Relaxed structures from a DFT study of Mg on Si's site next to Ti on Si's site in SiC (P63mc)

They can include metastable forms and reference structures, such as a clean host or a free molecule. Learned potentials proposed many of the starting structures, and made any amorphous part.

A periodic cell (C200MgSi198Ti, net moment 2 μB), relaxed in r2SCAN:
400
Lattice="15.3893 0 0 -7.6947 13.3275 0 0 0 20.1545" pbc="T T T"
Si 3.078 0 -0.002
Si 6.155 -0.001 0
Si 9.233 -0.001 -0.001
Si 4.616 2.665 0
Si 7.694 2.665 -0.001
Si -3.077 5.332 -0.002
Si 3.077 5.332 -0.001
Si 6.155 5.332 -0.001
Si 9.234 5.331 -0.002
Si -4.616 7.998 -0.001
Si -1.539 7.998 -0.001
Si 1.538 7.997 -0.001
Si 4.616 7.997 -0.001
Si 7.695 7.997 -0.001
Si -6.155 10.663 -0.001
Si -3.078 10.663 -0.001
Si -0.001 10.662 -0.001
Si 3.077 10.663 -0.002
C 0 0.001 1.886
C 3.077 0 1.887
C 6.155 0 1.889
C 9.232 0 1.887
C 12.311 0.001 1.885
C -1.54 2.666 1.886
C 1.537 2.665 1.884
C 4.616 2.666 1.888
C 7.694 2.666 1.888
C 10.772 2.666 1.886
C -3.078 5.332 1.886
C -0.003 5.332 1.885
C 3.076 5.332 1.888
C 6.155 5.332 1.887
C 9.234 5.331 1.886
C -4.616 7.998 1.887
C -1.54 7.998 1.887
C 1.537 7.998 1.887
C 4.616 7.998 1.887
C 7.694 7.998 1.887
C -6.155 10.664 1.887
C -3.078 10.663 1.888
C -0.001 10.663 1.888
C 3.076 10.664 1.886
C 6.155 10.664 1.885
Si -0.002 1.778 2.516
Si 3.075 1.778 2.515
Si 6.155 1.777 2.517
Si 9.234 1.777 2.515
Si 12.311 1.778 2.516
Si -1.54 4.442 2.516
Si 1.535 4.442 2.512
Si 4.616 4.444 2.516
Si 7.694 4.444 2.515
Si 10.773 4.442 2.514
Si -3.078 7.109 2.517
Si -0.002 7.108 2.516
Si 3.077 7.11 2.517
Si 6.154 7.109 2.517
Si 9.235 7.109 2.513
Si -4.617 9.775 2.518
Si -1.54 9.774 2.519
Si 1.538 9.775 2.517
Si 4.616 9.776 2.514
Si 7.695 9.777 2.513
Si -6.157 12.441 2.517
Si -3.079 12.44 2.518
Si -0.001 12.44 2.518
Si 3.077 12.441 2.515
Si 6.155 12.442 2.514
C -0.003 1.778 4.41
C 3.073 1.778 4.409
C 6.154 1.778 4.412
C 9.235 1.777 4.409
C 12.31 1.778 4.411
C -1.542 4.442 4.41
C 1.531 4.441 4.403
C 4.616 4.445 4.412
C 7.694 4.444 4.41
C 10.775 4.441 4.408
C -3.078 7.108 4.412
C -0.003 7.107 4.409
C 3.077 7.111 4.411
C 6.155 7.111 4.413
C 9.236 7.108 4.406
C -4.617 9.775 4.414
C -1.54 9.774 4.414
C 1.537 9.775 4.412
C 4.616 9.78 4.407
C 7.695 9.779 4.406
C -6.157 12.441 4.412
C -3.079 12.441 4.414
C -0.001 12.44 4.414
C 3.077 12.443 4.409
C 6.155 12.445 4.408
Si -0.002 0.003 5.034
Si 3.075 0.002 5.034
Si 6.155 0.002 5.036
Si 9.233 0.002 5.034
Si 12.31 0.002 5.034
Si 1.534 2.667 5.033
Si 4.611 2.667 5.027
Si 7.697 2.666 5.026
Si 10.773 2.665 5.034
Si 13.848 2.666 5.035
Si -3.078 5.331 5.033
Si -0.004 5.33 5.033
Si 3.067 5.329 5.023
Si 6.156 5.333 5.036
Si 9.237 5.33 5.024
Si -4.616 7.997 5.034
Si -1.54 7.996 5.035
Si 1.535 7.996 5.031
Si 4.616 8.006 5.034
Si 7.699 8.001 5.019
Si -6.157 10.665 5.034
Si -3.078 10.663 5.037
Si -0.001 10.663 5.037
Si 3.076 10.668 5.03
Si 6.155 10.67 5.028
C -0.001 0.005 6.923
C 3.075 0.002 6.924
C 6.154 0.003 6.927
C 9.233 0.002 6.923
C 12.31 0.002 6.924
C 1.533 2.665 6.922
C 4.604 2.664 6.912
C 7.703 2.662 6.912
C 10.773 2.665 6.924
C 13.847 2.665 6.924
C -3.078 5.329 6.923
C -0.008 5.329 6.921
C 3.057 5.324 6.896
C 6.155 5.335 6.941
C 9.245 5.326 6.91
C -4.614 7.997 6.924
C -1.542 7.996 6.924
C 1.529 7.993 6.916
C 4.618 8.015 6.925
C 7.706 8.007 6.897
C -6.155 10.667 6.924
C -3.078 10.664 6.927
C -0.001 10.663 6.927
C 3.075 10.673 6.914
C 6.158 10.676 6.912
Si 6.153 3.533 7.533
Si 4.579 6.223 7.539
Si 7.719 6.236 7.528
Si 3.053 8.899 7.544
Si 6.181 8.902 7.534
Si 1.536 0.891 7.555
Si 4.613 0.889 7.553
Si 7.696 0.888 7.555
Si 10.772 0.889 7.556
Si 13.849 0.89 7.556
Si -0.005 3.554 7.555
Si 3.069 3.557 7.551
Si 9.235 3.554 7.551
Si 12.311 3.554 7.556
Si -1.542 6.219 7.555
Si 1.529 6.217 7.554
Si 10.777 6.22 7.554
Si -3.077 8.886 7.556
Si -0.005 8.884 7.558
Si 9.241 8.891 7.552
Si -4.617 11.554 7.555
Si -1.54 11.552 7.557
Si 1.537 11.555 7.556
Si 4.616 11.552 7.551
Si 7.695 11.558 7.555
C 4.44 6.214 9.344
C 6.157 3.322 9.381
C 1.493 6.213 9.45
C 7.912 6.338 9.376
C 9.278 8.912 9.45
C 2.949 8.96 9.405
C 6.281 8.956 9.394
C 4.616 11.552 9.449
C 1.534 0.89 9.452
C 4.605 0.868 9.45
C 7.704 0.87 9.452
C 10.774 0.889 9.453
C 13.848 0.889 9.453
C 3.056 3.539 9.45
C -0.01 3.55 9.453
C 9.238 3.552 9.452
C 12.311 3.551 9.453
C -1.549 6.22 9.451
C 10.802 6.221 9.452
C -3.075 8.889 9.452
C -0.028 8.886 9.453
C -4.612 11.555 9.45
C -1.541 11.552 9.453
C 1.527 11.569 9.452
C 7.705 11.575 9.453
Ti 4.609 8.008 10.02
Si -0.001 0.01 10.079
Si 9.24 0 10.082
Si 12.312 0 10.076
Si 4.585 2.649 10.086
Si 7.716 2.644 10.091
Si 1.526 2.661 10.078
Si 10.778 2.661 10.079
Si 13.847 2.662 10.078
Si -3.068 5.323 10.082
Si -0.02 5.325 10.079
Si 3.038 5.327 10.07
Mg 6.153 5.34 10.053
Si 9.27 5.322 10.091
Si -4.602 7.999 10.08
Si -1.548 7.996 10.078
Si 1.509 7.995 10.07
Si 7.732 8.038 10.082
Si -6.152 10.681 10.08
Si -3.077 10.664 10.077
Si -0.003 10.663 10.075
Si 3.062 10.681 10.076
Si 6.17 10.682 10.072
Si -4.63 13.326 10.081
Si -1.54 13.326 10.078
C -0.001 0.002 11.969
C 3.075 0 11.969
C 6.155 0.001 11.967
C 9.236 -0.001 11.97
C 1.534 2.664 11.969
C 4.613 2.663 11.972
C 7.701 2.661 11.976
C 10.774 2.663 11.97
C 13.849 2.664 11.968
C -3.075 5.328 11.97
C -0.005 5.328 11.969
C 3.073 5.326 11.968
C 9.242 5.328 11.977
C -4.613 7.996 11.969
C -1.541 7.995 11.968
C 1.535 7.994 11.965
C 7.701 8.001 11.972
C -6.155 10.666 11.968
C -3.078 10.663 11.966
C 0 10.662 11.966
C 3.077 10.664 11.968
C 6.157 10.663 11.966
C 4.617 13.326 11.967
C 4.618 7.991 12.06
C 6.174 5.321 12.165
Si -0.002 1.777 12.601
Si 3.073 1.776 12.602
Si 6.156 1.777 12.6
Si 9.238 1.773 12.605
Si 12.312 1.774 12.599
Si -1.538 4.44 12.602
Si 1.537 4.441 12.6
Si 4.613 4.441 12.612
Si 7.706 4.436 12.629
Si 10.779 4.439 12.605
Si -3.076 7.106 12.6
Si -0.002 7.106 12.598
Si 3.075 7.102 12.608
Si 6.162 7.109 12.625
Si 9.238 7.108 12.602
Si -4.616 9.774 12.597
Si -1.539 9.773 12.596
Si 1.539 9.77 12.596
Si 4.616 9.774 12.607
Si 7.695 9.777 12.601
Si -6.158 12.441 12.601
Si -3.079 12.439 12.597
Si 0.001 12.438 12.597
Si 3.078 12.437 12.601
Si 6.156 12.439 12.599
C -0.001 1.776 14.495
C 3.076 1.775 14.496
C 6.157 1.778 14.497
C 9.237 1.773 14.498
C 12.312 1.775 14.495
C -1.539 4.441 14.496
C 1.535 4.44 14.496
C 4.607 4.437 14.517
C 7.714 4.431 14.527
C 10.778 4.44 14.499
C -3.077 7.107 14.495
C -0.002 7.107 14.494
C 3.07 7.102 14.507
C 6.165 7.115 14.529
C 9.236 7.106 14.499
C -4.617 9.773 14.493
C -1.539 9.773 14.492
C 1.539 9.772 14.493
C 4.616 9.783 14.505
C 7.696 9.775 14.497
C -6.156 12.439 14.495
C -3.078 12.439 14.493
C 0 12.438 14.493
C 3.078 12.439 14.496
C 6.156 12.44 14.494
Si -0.001 0 15.117
Si 3.077 -0.001 15.117
Si 6.156 -0.001 15.117
Si 12.312 -0.001 15.117
Si -1.539 2.664 15.118
Si 1.537 2.665 15.118
Si 4.614 2.662 15.123
Si 7.7 2.659 15.128
Si 10.775 2.663 15.12
Si -3.075 5.33 15.119
Si -0.001 5.33 15.118
Si 3.071 5.329 15.126
Si 6.16 5.327 15.118
Si 9.243 5.329 15.129
Si -4.615 7.996 15.118
Si -1.539 7.996 15.116
Si 1.536 7.995 15.12
Si 4.614 8 15.118
Si 7.701 8 15.128
Si -6.155 10.663 15.117
Si -3.077 10.662 15.115
Si 0.001 10.661 15.115
Si 3.077 10.663 15.12
Si 6.156 10.664 15.121
Si 1.54 13.325 15.118
C 0 0 17.006
C 3.078 -0.001 17.006
C 6.156 -0.001 17.006
C 12.311 -0.001 17.006
C -1.539 2.665 17.006
C 1.539 2.665 17.007
C 4.617 2.663 17.012
C 7.695 2.661 17.015
C 10.773 2.665 17.008
C -3.077 5.331 17.008
C 0 5.331 17.007
C 3.076 5.33 17.014
C 6.157 5.329 17.011
C 9.238 5.332 17.015
C -4.615 7.997 17.007
C -1.539 7.997 17.006
C 1.537 7.997 17.009
C 4.615 7.997 17.01
C 7.699 7.998 17.015
C -6.155 10.662 17.006
C -3.078 10.662 17.005
C -0.001 10.662 17.005
C 3.076 10.662 17.009
C 6.157 10.663 17.009
C 1.538 13.326 17.007
Si 1.539 0.888 17.635
Si 4.617 0.887 17.638
Si 7.694 0.885 17.639
Si 10.772 0.887 17.636
Si 13.85 0.888 17.635
Si 0 3.554 17.635
Si 3.078 3.553 17.639
Si 6.156 3.553 17.639
Si 9.234 3.553 17.639
Si 12.312 3.554 17.636
Si -1.538 6.22 17.636
Si 1.538 6.22 17.638
Si 4.617 6.219 17.637
Si 7.695 6.219 17.639
Si 10.775 6.221 17.639
Si -3.077 8.886 17.635
Si -0.001 8.886 17.637
Si 3.076 8.885 17.638
Si 6.155 8.885 17.637
Si 9.236 8.886 17.639
Si -1.539 11.55 17.635
Si 1.538 11.55 17.637
Si 4.616 11.55 17.636
Si -4.616 11.551 17.635
Si 7.695 11.551 17.637
C 1.539 0.888 19.53
C 4.617 0.888 19.532
C 7.694 0.887 19.533
C 10.772 0.888 19.531
C 13.85 0.889 19.53
C -0.001 3.554 19.53
C 3.077 3.554 19.533
C 6.155 3.554 19.534
C 9.234 3.554 19.533
C 12.311 3.555 19.531
C -1.539 6.221 19.53
C 1.538 6.22 19.533
C 4.616 6.22 19.533
C 7.695 6.22 19.533
C 10.773 6.221 19.533
C -3.078 8.886 19.531
C -0.001 8.886 19.532
C 3.077 8.886 19.532
C 6.155 8.886 19.532
C 9.235 8.886 19.533
C -4.616 11.551 19.53
C -1.539 11.551 19.531
C 1.538 11.551 19.531
C 4.616 11.551 19.531
C 7.695 11.551 19.531
Si 0 0 20.152
Si 12.311 0 20.152
Si -1.539 2.666 20.152
Si 1.538 2.665 20.152
Si 10.773 2.665 20.152
Si -0.001 5.332 20.152
Si 6.155 10.663 20.152

A periodic cell (C200MgSi198Ti, charge -1, net moment 1 μB), relaxed in r2SCAN:
400
Lattice="15.3893 0 0 -7.6947 13.3275 0 0 0 20.1545" pbc="T T T"
Si 6.156 0 0
Si 9.233 0 -0.001
Si -1.538 2.667 -0.002
Si 1.538 2.666 -0.002
Si 4.616 2.666 0
Si 7.695 2.666 -0.001
Si 10.773 2.666 -0.002
Si -3.076 5.332 0
Si 0 5.332 -0.001
Si 3.077 5.332 0.001
Si 6.155 5.331 -0.001
Si 9.234 5.331 -0.001
Si -4.615 7.997 -0.001
Si -1.539 7.997 -0.001
Si 1.538 7.997 0
Si 4.616 7.997 -0.001
Si -3.078 10.662 -0.001
Si 0 10.661 0.001
Si 3.077 10.661 -0.001
C 0 0 1.886
C 3.077 -0.001 1.885
C 6.155 0 1.888
C 9.234 0 1.887
C 12.313 -0.001 1.884
C -1.538 2.666 1.886
C 1.537 2.666 1.885
C 4.616 2.666 1.888
C 7.695 2.666 1.886
C 10.774 2.665 1.885
C -3.076 5.332 1.887
C 0 5.332 1.888
C 3.077 5.332 1.889
C 6.156 5.332 1.887
C 9.234 5.332 1.887
C -4.615 7.998 1.887
C -1.538 7.997 1.889
C 1.539 7.997 1.889
C 4.616 7.998 1.887
C 7.695 7.999 1.885
C -6.155 10.663 1.886
C -3.078 10.662 1.887
C 0 10.662 1.889
C 3.078 10.662 1.886
C 6.156 10.663 1.885
Si 0 1.777 2.517
Si 3.075 1.776 2.514
Si 6.157 1.778 2.518
Si 9.234 1.778 2.516
Si 12.314 1.776 2.514
Si -1.538 4.442 2.518
Si 1.538 4.442 2.518
Si 4.617 4.444 2.519
Si 7.694 4.443 2.518
Si 10.775 4.443 2.515
Si -3.077 7.109 2.519
Si 0 7.108 2.52
Si 3.078 7.109 2.519
Si 6.156 7.11 2.516
Si 9.235 7.111 2.515
Si -4.617 9.774 2.518
Si -1.539 9.774 2.52
Si 1.539 9.774 2.52
Si 4.617 9.775 2.516
Si 7.695 9.776 2.515
Si -6.156 12.439 2.517
Si -3.079 12.439 2.516
Si 0 12.439 2.518
Si 3.08 12.439 2.515
Si 6.156 12.439 2.517
C 0 1.776 4.41
C 3.072 1.775 4.403
C 6.156 1.779 4.41
C 9.235 1.778 4.408
C 12.317 1.774 4.405
C -1.538 4.442 4.412
C 1.537 4.441 4.41
C 4.617 4.445 4.411
C 7.695 4.445 4.411
C 10.777 4.441 4.405
C -3.077 7.109 4.414
C 0.001 7.108 4.415
C 3.078 7.109 4.413
C 6.157 7.113 4.407
C 9.236 7.113 4.405
C -4.616 9.775 4.412
C -1.539 9.775 4.415
C 1.539 9.774 4.415
C 4.618 9.777 4.409
C 7.696 9.778 4.408
C -6.156 12.439 4.411
C -3.081 12.439 4.408
C 0 12.44 4.411
C 3.082 12.438 4.406
C 6.157 12.439 4.411
Si 0 0 5.036
Si 3.076 0.001 5.035
Si 6.152 0.002 5.029
Si 9.24 0 5.027
Si 12.314 0 5.035
Si -1.538 2.664 5.035
Si 1.537 2.664 5.035
Si 4.609 2.663 5.026
Si 7.697 2.667 5.042
Si 10.78 2.662 5.028
Si -3.077 5.33 5.037
Si 0 5.33 5.038
Si 3.076 5.329 5.035
Si 6.158 5.338 5.038
Si 9.239 5.334 5.024
Si -4.617 7.998 5.037
Si -1.538 7.997 5.039
Si 1.54 7.997 5.04
Si 4.618 8.001 5.033
Si 7.697 8.002 5.03
Si -6.156 10.664 5.036
Si -3.079 10.664 5.037
Si 0.001 10.665 5.038
Si 3.08 10.664 5.036
Si 6.157 10.663 5.036
C 0 -0.001 6.924
C 3.074 0 6.923
C -1.535 2.663 6.922
C 1.534 2.663 6.922
C 4.598 2.658 6.897
C 7.7 2.67 6.934
C 10.789 2.657 6.903
C -3.074 5.33 6.925
C -0.001 5.33 6.925
C 3.071 5.326 6.918
C 6.16 5.347 6.925
C 9.247 5.339 6.894
C -4.614 8.001 6.925
C -1.538 7.998 6.927
C 1.54 7.998 6.928
C 4.616 8.005 6.915
C 7.699 8.008 6.912
C -6.155 10.666 6.924
C -3.079 10.664 6.925
C 0.001 10.665 6.927
C 3.08 10.663 6.923
C 6.157 10.663 6.924
C -1.549 13.326 6.91
C 1.552 13.323 6.906
C 4.621 13.325 6.923
Si 7.7 0.87 7.534
Si 10.776 0.89 7.549
Si 6.128 3.551 7.544
Si 9.269 3.566 7.55
Si 4.598 6.23 7.548
Si 7.724 6.231 7.537
Si 1.537 0.888 7.557
Si 4.612 0.893 7.554
Si 13.852 0.888 7.557
Si -0.001 3.552 7.558
Si 3.073 3.55 7.558
Si 12.317 3.55 7.559
Si -1.538 6.219 7.558
Si 1.536 6.218 7.56
Si 10.778 6.221 7.558
Si -3.077 8.888 7.557
Si 0.001 8.888 7.559
Si 3.079 8.889 7.558
Si 6.157 8.884 7.553
Si 9.236 8.89 7.557
Si -4.618 11.554 7.557
Si -1.54 11.555 7.556
Si 1.543 11.553 7.555
Si 4.619 11.551 7.556
Si 7.695 11.551 7.557
C 5.976 3.548 9.345
C 7.698 0.663 9.369
C 10.78 0.889 9.447
C 9.425 3.65 9.368
C 4.492 6.293 9.408
C 7.821 6.286 9.394
C 1.53 0.885 9.454
C 4.595 0.877 9.452
C 13.853 0.886 9.453
C 3.032 3.547 9.453
C -0.004 3.553 9.453
C 12.351 3.551 9.454
C -1.535 6.225 9.453
C 1.513 6.221 9.454
C 10.815 6.247 9.452
C -3.071 8.892 9.452
C -0.001 8.889 9.454
C 3.069 8.903 9.454
C 6.157 8.886 9.45
C 9.245 8.909 9.453
C -1.548 11.537 9.452
C 1.552 11.534 9.452
C -4.62 11.553 9.453
C 4.621 11.551 9.453
C 7.694 11.551 9.453
Ti 6.154 5.331 10.027
Si 12.313 0.001 10.076
Si -1.528 2.662 10.079
Si 1.521 2.663 10.079
Si 4.58 2.667 10.074
Mg 7.705 2.685 10.075
Si 10.795 2.678 10.07
Si -3.065 5.33 10.076
Si -0.009 5.33 10.077
Si 3.051 5.329 10.071
Si 9.273 5.338 10.068
Si -4.611 8.01 10.079
Si -1.537 7.999 10.077
Si 1.537 7.999 10.075
Si 4.603 8.012 10.076
Si 7.711 8.008 10.072
Si -6.155 10.671 10.079
Si -3.087 10.663 10.082
Si 0.002 10.666 10.077
Si 3.084 10.664 10.08
Si 6.157 10.661 10.076
Si -4.627 13.325 10.079
Si -1.562 13.326 10.087
Si 1.557 13.315 10.083
Si 7.691 13.325 10.077
C 3.073 -0.001 11.97
C 6.151 0.004 11.974
C 9.236 0.002 11.972
C 12.311 0 11.967
C -1.538 2.663 11.97
C 1.533 2.662 11.97
C 4.609 2.662 11.973
C 10.773 2.664 11.969
C -3.076 5.33 11.968
C -0.003 5.33 11.968
C 3.073 5.329 11.967
C 9.235 5.329 11.968
C -4.617 8 11.968
C -1.54 7.998 11.966
C 1.538 7.998 11.966
C 4.615 7.999 11.969
C 7.695 7.996 11.966
C -6.157 10.664 11.969
C -3.081 10.664 11.969
C -0.001 10.665 11.967
C 3.079 10.664 11.97
C 6.155 10.661 11.967
C 7.692 13.326 11.968
C 6.154 5.325 12.068
C 7.695 2.659 12.151
Si -0.002 1.776 12.601
Si 3.078 1.778 12.6
Si 6.167 1.791 12.622
Si 9.219 1.788 12.621
Si 12.306 1.779 12.597
Si -1.541 4.441 12.598
Si 1.537 4.441 12.597
Si 4.614 4.435 12.61
Si 7.696 4.42 12.631
Si 10.769 4.439 12.596
Si -3.079 7.107 12.595
Si -0.001 7.108 12.595
Si 3.078 7.105 12.595
Si 6.155 7.103 12.607
Si 9.232 7.101 12.596
Si -4.619 9.774 12.599
Si -1.54 9.776 12.595
Si 1.539 9.775 12.595
Si 4.616 9.773 12.599
Si 7.694 9.771 12.597
Si -6.158 12.439 12.599
Si -3.079 12.443 12.6
Si -0.001 12.447 12.597
Si 3.075 12.442 12.6
Si 6.154 12.438 12.597
C -0.002 1.776 14.497
C 3.071 1.775 14.499
C 6.135 1.768 14.526
C 9.253 1.765 14.524
C 12.314 1.776 14.496
C -1.54 4.442 14.495
C 1.536 4.442 14.495
C 4.608 4.436 14.512
C 10.772 4.441 14.498
C 7.702 4.458 14.535
C -3.078 7.108 14.493
C -0.001 7.108 14.492
C 3.077 7.107 14.494
C 6.154 7.12 14.507
C 9.234 7.11 14.496
C -4.618 9.774 14.495
C -1.54 9.774 14.493
C 1.538 9.774 14.493
C 4.616 9.775 14.496
C 7.694 9.775 14.494
C -6.158 12.438 14.496
C -3.081 12.437 14.497
C -0.001 12.443 14.497
C 3.079 12.437 14.497
C 6.155 12.438 14.494
Si 3.076 0 15.117
Si 6.15 0.001 15.126
Si 9.237 0 15.125
Si 12.311 0 15.115
Si 15.388 -0.001 15.116
Si 1.537 2.665 15.117
Si 4.61 2.661 15.131
Si 7.696 2.663 15.11
Si 10.775 2.662 15.125
Si 13.849 2.665 15.116
Si -0.002 5.331 15.115
Si 3.076 5.328 15.12
Si 6.156 5.334 15.12
Si 9.234 5.333 15.128
Si 12.309 5.329 15.115
Si -1.54 7.997 15.114
Si 1.539 7.996 15.114
Si 4.616 7.998 15.119
Si 7.695 7.998 15.119
Si 10.771 7.996 15.115
Si -6.157 10.662 15.116
Si -3.079 10.662 15.116
Si -0.001 10.666 15.115
Si 3.077 10.662 15.115
Si 6.155 10.662 15.115
C -0.001 0 17.006
C 3.077 0 17.008
C 12.311 0 17.006
C -1.539 2.666 17.007
C 1.537 2.666 17.008
C 4.611 2.666 17.019
C 7.694 2.664 17.011
C 10.776 2.668 17.015
C -3.077 5.332 17.007
C -0.001 5.332 17.006
C 3.074 5.333 17.011
C 6.151 5.333 17.014
C 9.239 5.334 17.017
C -4.616 7.997 17.006
C -1.539 7.997 17.004
C 1.538 7.997 17.005
C 4.614 7.997 17.009
C 7.696 7.997 17.009
C -6.156 10.662 17.006
C -3.078 10.661 17.006
C -0.001 10.661 17.006
C 3.077 10.661 17.006
C 6.155 10.662 17.005
C -1.54 13.323 17.015
C 1.538 13.323 17.015
Si 1.538 0.889 17.635
Si 4.617 0.888 17.64
Si 7.694 0.889 17.638
Si 10.772 0.889 17.637
Si 13.85 0.889 17.634
Si -0.001 3.555 17.635
Si 3.076 3.555 17.64
Si 6.156 3.554 17.637
Si 9.232 3.554 17.637
Si 12.312 3.556 17.638
Si -1.539 6.22 17.634
Si 1.537 6.221 17.636
Si 4.615 6.219 17.639
Si 7.694 6.219 17.637
Si 10.774 6.22 17.639
Si -3.078 8.885 17.634
Si -0.001 8.885 17.634
Si 3.076 8.885 17.636
Si 6.155 8.884 17.635
Si 9.234 8.885 17.636
Si -1.539 11.549 17.638
Si 1.538 11.549 17.638
Si -4.617 11.55 17.635
Si 4.616 11.55 17.634
Si 7.694 11.55 17.634
C 1.538 0.889 19.53
C 4.616 0.888 19.534
C 7.694 0.888 19.534
C 10.773 0.888 19.532
C 13.85 0.889 19.53
C 0 3.556 19.53
C 3.076 3.555 19.535
C 6.155 3.555 19.534
C 9.234 3.554 19.533
C 12.313 3.556 19.533
C -1.538 6.221 19.531
C 1.538 6.221 19.532
C 4.615 6.22 19.534
C 7.695 6.22 19.533
C 10.775 6.221 19.534
C -3.077 8.885 19.53
C 0 8.885 19.531
C 3.076 8.885 19.531
C 6.155 8.885 19.531
C 9.235 8.885 19.531
C -1.539 11.549 19.534
C 1.538 11.549 19.533
C -4.616 11.55 19.53
C 4.616 11.55 19.53
C 7.695 11.551 19.53
Si 0 0 20.152
Si 3.077 0 20.152
Si 12.312 0 20.151
Si 7.695 7.997 20.152
Si -6.155 10.662 20.152
Si 6.155 10.662 20.152
